compound	space group	system	method	remark	result
ordered W₀.₅Mo₀.₅Si₂	C2/m	-	GGA-PBE	-	lattice constant a 8.505 Å; lattice constant b 3.224 Å; lattice constant c 6.447 Å; density 7.962 g/cm³; mean distance to the nearest neighbour 2.609 Å; β of the conventional cell 112.3 °
AsGaIn₄PSb₃	Cm	-	PBE+D3	-	energy of formation -0.18 eV/atom
CdMg₅Se₇Zn	Imm2	-	GGA-PBEsol	doubtful: the gap is so narrow that the bands may be inverted	hole mass (harmonic mean over directions) 0.491 m_e
Mg₂N₄SiSn	Pc	neutral magnesium self-interstitial, 32-atom cell	HSE06@PBE	-	calculated widest gap near the Fermi level 1.941 eV; calculated gap between filled and empty levels 1.941 eV
CHfN₂Ti₂	P3m1	vanadium-for-titanium substitution (next to 3 C and 3 N), 25% V	SCAN	-	density of states within about 0.4 eV of the Fermi level 0.375 states/eV per atom
ZnSiP2	P3m1	(11-20) surface, 7.5 Å film	GGA-PBE	doubtful: it includes the strain energy of another functional's geometry	surface energy 0.44 J/m2
Ti4AuZn	C2/m	-	GGA-PBEsol	-	mean distance from Ti to its 12 nearest neighbours 2.853 Å
CdMgO₆Sn₂	Cm	-	MACE-MPA-0 (machine-learned potential)	-	elastic Debye temperature 302.6 K